At the PBEsol level, the Ru-Ni-Cu-Al compound RuNiCuAl3 [P3m1, no. 156] shows a density ρ of 6.662 g/cc, an average nearest-neighbor distance ⟨dNN⟩ of 2.509 Å, an a-axis lattice constant of 4.132 Å, a lattice constant c of 5.128 Å and an average distance from the Ru site to its 14 nearest neighbors of 2.696 Å.